Relaxed structures from a DFT study of CHOH adsorbed on Ru(0001) precovered with 2.9 tmm per nm²

They can include metastable forms and reference structures, such as a clean host or a free molecule. Learned potentials proposed many of the starting structures, and made any amorphous part.

A slab (C13H20ORu64), relaxed in rev-vdW-DF2 with the first 32 atoms held:
98
Lattice="10.8425 0 0 -5.4212 9.3898 0 0 0 22.5" pbc="T T F"
Ru 0 1.565 6
Ru 2.711 1.565 6
Ru 5.421 1.565 6
Ru 8.132 1.565 6
Ru -1.355 3.912 6
Ru 1.355 3.912 6
Ru 4.066 3.912 6
Ru 6.777 3.912 6
Ru -2.711 6.26 6
Ru 0 6.26 6
Ru 2.711 6.26 6
Ru 5.421 6.26 6
Ru -4.066 8.607 6
Ru -1.355 8.607 6
Ru 1.355 8.607 6
Ru 4.066 8.607 6
Ru 1.355 0.783 8.138
Ru 4.066 0.783 8.138
Ru 6.777 0.783 8.138
Ru 9.487 0.783 8.138
Ru 0 3.13 8.138
Ru 2.711 3.13 8.138
Ru 5.421 3.13 8.138
Ru 8.132 3.13 8.138
Ru -1.355 5.477 8.138
Ru 1.355 5.477 8.138
Ru 4.066 5.477 8.138
Ru 6.777 5.477 8.138
Ru -2.711 7.825 8.138
Ru 0 7.825 8.138
Ru 2.711 7.825 8.138
Ru 5.421 7.825 8.138
Ru 1.361 8.608 10.243
Ru 0.006 1.547 10.266
Ru 2.715 1.546 10.258
Ru 5.424 1.551 10.286
Ru 8.131 1.555 10.281
Ru -1.343 3.921 10.284
Ru 1.35 3.906 10.251
Ru 4.071 3.91 10.258
Ru 6.778 3.908 10.268
Ru -2.689 6.263 10.269
Ru 0.01 6.261 10.251
Ru 2.708 6.26 10.27
Ru 5.417 6.267 10.253
Ru -4.063 8.605 10.262
Ru -1.362 8.601 10.263
Ru 4.069 8.614 10.254
Ru 0.005 3.099 12.298
Ru 5.435 3.112 12.294
Ru 8.154 3.145 12.326
Ru 2.714 3.191 12.349
Ru 4.055 5.489 12.289
Ru 6.703 5.456 12.332
Ru 5.427 7.851 12.29
Ru 6.761 0.747 12.372
Ru 1.352 0.811 12.371
Ru 4.078 0.828 12.409
Ru 9.503 0.783 12.356
Ru 1.343 5.462 12.357
Ru -2.798 7.776 12.425
Ru 0.007 7.8 12.369
Ru 2.741 7.808 12.354
Ru -1.391 5.397 12.472
H -1.357 8.598 13.294
C 0.057 6.276 13.664
C -2.327 4.702 14.308
H 8.107 3.643 14.369
C 6.057 5.143 14.438
C 7.392 5.665 14.428
C 6.907 0.52 14.528
C 9.396 0.725 14.509
C 1.507 1.332 14.477
C 4.013 1.397 14.516
C 2.744 2.101 14.49
C 2.696 3.531 14.524
C -3.199 7.115 14.519
C 2.945 7.855 14.508
C 2.79 9.293 14.501
H 5.937 4.092 14.73
H 0.649 1.924 14.819
H 4.856 2.029 14.819
H 5.249 5.794 14.791
H 3.933 7.518 14.85
H 10.279 0.216 14.901
H 9.269 1.732 14.925
H 1.754 3.971 14.866
H 3.582 4.059 14.886
H 2.121 7.289 14.946
H -4.055 7.66 14.945
H 0.681 9.264 14.891
H 1.572 0.371 15.003
H 6.894 1.52 14.98
O 0.111 6.38 15.028
H -2.267 7.374 15.04
H 3.999 0.458 15.083
H -1.559 4.757 15.09
H 0.442 5.543 15.417

A slab (C13H20ORu64), relaxed in rev-vdW-DF2 with the first 32 atoms held:
98
Lattice="10.8425 0 0 -5.4212 9.3898 0 0 0 22.5" pbc="T T F"
Ru 0 1.565 6
Ru 2.711 1.565 6
Ru 5.421 1.565 6
Ru 8.132 1.565 6
Ru -1.355 3.912 6
Ru 1.355 3.912 6
Ru 4.066 3.912 6
Ru 6.777 3.912 6
Ru -2.711 6.26 6
Ru 0 6.26 6
Ru 2.711 6.26 6
Ru 5.421 6.26 6
Ru -4.066 8.607 6
Ru -1.355 8.607 6
Ru 1.355 8.607 6
Ru 4.066 8.607 6
Ru 1.355 0.783 8.138
Ru 4.066 0.783 8.138
Ru 6.777 0.783 8.138
Ru 9.487 0.783 8.138
Ru 0 3.13 8.138
Ru 2.711 3.13 8.138
Ru 5.421 3.13 8.138
Ru 8.132 3.13 8.138
Ru -1.355 5.477 8.138
Ru 1.355 5.477 8.138
Ru 4.066 5.477 8.138
Ru 6.777 5.477 8.138
Ru -2.711 7.825 8.138
Ru 0 7.825 8.138
Ru 2.711 7.825 8.138
Ru 5.421 7.825 8.138
Ru 1.361 8.608 10.243
Ru 0.006 1.547 10.266
Ru 2.715 1.546 10.258
Ru 5.424 1.551 10.286
Ru 8.131 1.554 10.281
Ru -1.343 3.921 10.284
Ru 1.349 3.907 10.251
Ru 4.071 3.91 10.258
Ru 6.778 3.908 10.267
Ru -2.689 6.263 10.269
Ru 0.01 6.261 10.251
Ru 2.708 6.26 10.271
Ru 5.417 6.267 10.252
Ru -4.062 8.605 10.263
Ru -1.362 8.601 10.263
Ru 4.069 8.614 10.254
Ru 0.005 3.099 12.298
Ru 5.434 3.112 12.294
Ru 8.153 3.145 12.326
Ru 2.713 3.19 12.348
Ru 4.054 5.489 12.289
Ru 6.703 5.456 12.331
Ru 5.427 7.851 12.29
Ru 6.761 0.747 12.373
Ru 1.352 0.81 12.371
Ru 4.077 0.828 12.409
Ru 9.503 0.783 12.356
Ru 1.342 5.462 12.358
Ru -2.798 7.775 12.426
Ru 0.007 7.8 12.369
Ru 2.741 7.807 12.354
Ru -1.392 5.397 12.473
H -1.357 8.595 13.294
C 0.052 6.279 13.664
C -2.331 4.698 14.307
H 8.101 3.639 14.364
C 6.053 5.141 14.435
C 7.388 5.662 14.427
C 6.907 0.52 14.528
C 9.396 0.72 14.509
C 1.509 1.323 14.479
C 4.014 1.396 14.516
C 2.743 2.095 14.49
C 2.691 3.526 14.522
C -3.201 7.111 14.519
C 2.941 7.853 14.507
C 2.789 9.291 14.501
H 5.931 4.089 14.726
H 0.649 1.911 14.824
H 4.856 2.031 14.818
H 5.245 5.791 14.79
H 10.278 0.209 14.9
H 9.272 1.728 14.926
H 1.747 3.964 14.863
H 3.574 4.057 14.886
H 2.117 7.287 14.944
H 3.928 7.514 14.851
H -4.055 7.657 14.946
H 0.68 9.265 14.891
H 1.578 0.361 15.003
H 6.896 1.521 14.98
O 0.108 6.385 15.028
H -2.269 7.369 15.04
H 4.004 0.458 15.083
H -1.567 4.747 15.093
H 0.393 5.533 15.421

A slab (C13H20ORu64), relaxed in rev-vdW-DF2 with the first 32 atoms held:
98
Lattice="10.8425 0 0 -5.4212 9.3898 0 0 0 22.5" pbc="T T F"
Ru 0 1.565 6
Ru 2.711 1.565 6
Ru 5.421 1.565 6
Ru 8.132 1.565 6
Ru -1.355 3.912 6
Ru 1.355 3.912 6
Ru 4.066 3.912 6
Ru 6.777 3.912 6
Ru -2.711 6.26 6
Ru 0 6.26 6
Ru 2.711 6.26 6
Ru 5.421 6.26 6
Ru -4.066 8.607 6
Ru -1.355 8.607 6
Ru 1.355 8.607 6
Ru 4.066 8.607 6
Ru 1.355 0.783 8.138
Ru 4.066 0.783 8.138
Ru 6.777 0.783 8.138
Ru 9.487 0.783 8.138
Ru 0 3.13 8.138
Ru 2.711 3.13 8.138
Ru 5.421 3.13 8.138
Ru 8.132 3.13 8.138
Ru -1.355 5.477 8.138
Ru 1.355 5.477 8.138
Ru 4.066 5.477 8.138
Ru 6.777 5.477 8.138
Ru -2.711 7.825 8.138
Ru 0 7.825 8.138
Ru 2.711 7.825 8.138
Ru 5.421 7.825 8.138
Ru -1.36 8.613 10.249
Ru 4.067 8.594 10.249
Ru 0.006 1.567 10.266
Ru 2.7 1.574 10.261
Ru 5.439 1.562 10.268
Ru 8.121 1.561 10.279
Ru -1.353 3.9 10.283
Ru 1.354 3.899 10.281
Ru 4.071 3.896 10.272
Ru 6.781 3.898 10.255
Ru 0.005 6.248 10.254
Ru -2.708 6.259 10.258
Ru 2.721 6.271 10.289
Ru 5.421 6.259 10.253
Ru -4.06 8.605 10.253
Ru 1.382 8.607 10.26
Ru 4.072 0.813 12.286
Ru 9.456 0.77 12.315
Ru -1.344 5.469 12.291
Ru 1.371 5.477 12.324
Ru 4.073 5.459 12.3
Ru 6.788 5.525 12.347
Ru -2.726 7.833 12.293
Ru -0.067 7.795 12.299
Ru 5.38 7.836 12.336
Ru 1.371 0.749 12.354
Ru 6.712 0.742 12.393
Ru -0.015 3.11 12.369
Ru 2.723 3.13 12.358
Ru 8.123 3.143 12.375
Ru 5.419 3.151 12.367
Ru 2.693 7.723 12.547
C 4.196 8.103 13.947
C 6.039 0.111 14.426
O 9.475 0.107 14.436
H 1.306 6.061 14.428
C 1.637 7.139 14.367
C -0.85 7.428 14.351
C 0.455 8.03 14.393
C 1.56 0.812 14.506
C 1.426 2.254 14.495
C 0.137 2.901 14.519
C 2.619 3.058 14.507
C 8.021 3.451 14.52
C 5.524 3.578 14.486
C 6.81 4.24 14.494
C 6.861 5.677 14.518
H 5.099 0.608 14.73
H -0.91 6.373 14.658
H -1.714 8.025 14.677
H 8.558 0.205 14.774
H 2.545 0.467 14.847
H 4.712 4.237 14.814
H 4.287 7.462 14.845
H -0.675 2.277 14.889
H 3.488 2.536 14.909
H -1.953 3.997 14.894
H 2.505 4.069 14.919
H -3.054 6.12 14.888
H 5.968 6.18 14.898
H 0.739 0.252 14.953
H 7.912 2.468 14.994
H 5.511 2.615 15.009
H 0.15 3.905 14.964
H 6.823 0.474 15.121
H 2.337 7.261 15.211

A slab (C13H20ORu64), relaxed in rev-vdW-DF2 with the first 32 atoms held:
98
Lattice="10.8425 0 0 -5.4212 9.3898 0 0 0 22.5" pbc="T T F"
Ru 0 1.565 6
Ru 2.711 1.565 6
Ru 5.421 1.565 6
Ru 8.132 1.565 6
Ru -1.355 3.912 6
Ru 1.355 3.912 6
Ru 4.066 3.912 6
Ru 6.777 3.912 6
Ru -2.711 6.26 6
Ru 0 6.26 6
Ru 2.711 6.26 6
Ru 5.421 6.26 6
Ru -4.066 8.607 6
Ru -1.355 8.607 6
Ru 1.355 8.607 6
Ru 4.066 8.607 6
Ru 1.355 0.783 8.138
Ru 4.066 0.783 8.138
Ru 6.777 0.783 8.138
Ru 9.487 0.783 8.138
Ru 0 3.13 8.138
Ru 2.711 3.13 8.138
Ru 5.421 3.13 8.138
Ru 8.132 3.13 8.138
Ru -1.355 5.477 8.138
Ru 1.355 5.477 8.138
Ru 4.066 5.477 8.138
Ru 6.777 5.477 8.138
Ru -2.711 7.825 8.138
Ru 0 7.825 8.138
Ru 2.711 7.825 8.138
Ru 5.421 7.825 8.138
Ru -0.003 6.266 10.246
Ru 5.42 6.272 10.242
Ru 0.001 1.546 10.284
Ru 5.427 1.543 10.27
Ru 2.709 1.552 10.278
Ru 8.137 1.552 10.257
Ru -1.351 3.909 10.259
Ru 1.356 3.9 10.263
Ru 4.083 3.917 10.277
Ru 6.769 3.905 10.255
Ru -2.712 6.257 10.282
Ru 2.731 6.263 10.27
Ru -4.067 8.599 10.254
Ru -1.352 8.613 10.253
Ru 1.365 8.602 10.264
Ru 4.059 8.596 10.26
Ru 0.008 3.112 12.295
Ru 2.741 3.144 12.32
Ru 5.43 3.095 12.303
Ru 1.283 5.441 12.321
Ru -1.366 5.483 12.317
Ru 0.003 7.839 12.29
Ru 1.332 0.747 12.371
Ru 9.491 0.746 12.379
Ru 4.079 0.79 12.359
Ru 6.777 0.788 12.368
Ru 8.145 3.146 12.351
Ru 6.79 5.446 12.391
Ru -2.672 7.83 12.358
Ru 2.652 7.775 12.403
Ru 5.395 7.829 12.375
Ru 4.03 5.4 12.451
H -2.763 5.534 13.541
C 5.47 6.259 13.647
C 3.118 4.662 14.292
H 2.712 3.603 14.36
C 0.66 5.101 14.432
C 1.995 5.622 14.413
C 1.469 0.552 14.524
C 3.959 0.795 14.516
C 9.379 0.937 14.54
C 6.876 1.115 14.502
C 8.18 1.73 14.51
C 8.258 3.162 14.521
C 2.245 7.073 14.483
C -2.476 7.929 14.511
C -2.637 9.36 14.505
H 0.544 4.044 14.714
H 6.095 1.803 14.84
H -0.149 5.743 14.798
H 4.825 0.28 14.927
H -0.606 1.486 14.928
H 3.833 1.807 14.919
H -1.647 3.598 14.881
H 7.373 3.679 14.907
H -3.305 7.366 14.94
H -1.492 7.581 14.853
H 1.393 7.612 14.924
H -4.728 9.264 14.889
H 6.825 0.142 15.001
H 1.42 1.552 14.974
H 3.908 4.728 15.049
O 5.49 6.381 15.013
H 3.186 7.337 14.986
H 3.857 9.326 14.973
H 6.125 5.73 15.379
